Simulation summary

Formula	Space group	System	Theory	Remark	log10 P (permeability in atoms/m/s, T = 100 °C)	log10 P (permeability in atoms/m/s, T = 400 °C)	log10 P (permeability in atoms/m/s, T = 800 °C)
RhSi	Pnma	Cl migration by the interstitial mechanism, at rest Cl takes a site of Si and pushes that atom out, in the fastest direction, along [010], under 1 bar of Cl2, as if the solution stayed dilute and no compound formed	r2SCAN + harmonic transition-state theory	not checked against measurements; the small cell strains the saddle, raising its energy; one hop wasn't confirmed by a DFT saddle, so a barrier may be higher	-66.4	-28.9	-11.5